Q: What does HSE06 on r2SCAN geometries give for an O atom (bonded to 4 Ga at 1.89 to 2.07 Å) in InGaZnO4 in a low-density amorphous state at 5.53 g/cm³ (no defects, quench #7) (remark: such values missed their lab check; a learned potential made the glass)?
A: The ¹⁷O quadrupolar coupling constant C_Q is -2.32 MHz.